compound  symmetry  theory  result
Pt₁₅AgZn₄  P4/mmm  r²SCAN  mean Bader charge on platinum atoms -0.24 e; mean Bader charge on silver atoms 0.35 e; mean Bader charge on zinc atoms 0.82 e
BaIn₃  Cmcm  r²SCAN  N(EF) 0.38 per eV per atom
Ti₄MoTe₄  I4/m  r²SCAN  nearest-neighbour Ti–Ti distance 2.79 Å; distance between the nearest titanium and molybdenum atoms 2.83 Å; distance between the nearest titanium and tellurium atoms 2.85 Å
Ca2Pd3Si5  Ibam  r²SCAN  occupation n_4d per Pd atom 9.3; centroid of the occupied Pd 4d PDOS (EF = 0) -4.29 eV; occupation n_3p per Si atom 3.0; centroid of the occupied Si 3p PDOS (EF = 0) -3.70 eV
Pb₂SeBr₂  R3̄m  r²SCAN+rVV10 shifted to the HSE06 gap  refractive index in the long-wavelength limit 2.73; clamped-ion dielectric permittivity ε(∞) 7.44; real refractive index (589 nm) 3.05; optical anisotropy Δn in the long-wavelength limit 0.090; 589 nm birefringence 0.104; direct-transition absorption onset at α = 1 × 10⁴ cm⁻¹ 2.57 eV
RhNbO₄  C2/m  r²SCAN  average volume per atom 13.0 Å³ per atom
C4H12N6O3  P-1  r²SCAN+rVV10 shifted to the HSE06 gap  n(589 nm) at 41° from the a axis 1.53; refractive index n at 34° from [010] (λ = 589 nm) 1.66; n(589 nm) at 20° from c 1.79
CaCuZn  Pmma  r²SCAN  absolute value of eQV_zz/h at the copper nucleus 21.3 MHz; maximum copper nuclear quadrupole resonance (NQR) frequency 10.7 MHz; principal EFG component Vzz at the Zn site 5.66 ×10²¹ V/m²; η of the EFG at Zn 0.17; absolute value of eQV_zz/h at the zinc nucleus 16.7 MHz; maximum zinc nuclear quadrupole resonance (NQR) frequency 4.98 MHz